First-principles data

Ta₈GaLu₇O₃₂ (C2); r²SCANh; crystal density: 9.40 g/cc; energy above the lowest-energy combination of other phases: 15 meV per atom
Zn₂₆MgO₂₇ (F-43m); HSE06; calculated band gap: 2.5 eV